Crystal, Symmetry, Method, Lowest ω_opt(Γ) (< 0 if imaginary) [cm-1]
SnGeSeTe, P4/mmm, PBE, -127.1